## trigonal TaNb2VC2(11-20) surface (space group P3m1, No. 156), thickness t = 6.1 Å
r2SCAN+SOC results
workfunction: 3.37 eV

## orthorhombic Ti3Sn(1 1 0) surface, thickness t = 5.0 Å
r2SCAN results
workfunction: 4.47 eV